Crystal  Symmetry  Case  Method  Remark  Result
AlN  P6_3mc  ordered P-for-N substitution (1 per 8 N sites), B4 parent lattice, cell formula Al8N7P, cell symmetry P3m1, total charge 0, shear plane (10-10), shear direction [-12-10], all other stresses zero  RPBE  not checked against measurements; earlier instabilities weren't tested  τ_ideal (true shear stress, first peak) 12.4 GPa; shear strain (engineering) at peak stress 17.5 %; ideal shear strength change (τ_alloy − τ_host)/τ_host -31.1 %
cubic Si  Fd-3m  fully relaxed (110)[001] shear deformation  HSE06 on r2SCAN geometries  the same calculation in r2SCAN missed its lab check  theoretical strength in shear τ_th (estimated at the strain of the r²SCAN stress peak) 19.3 GPa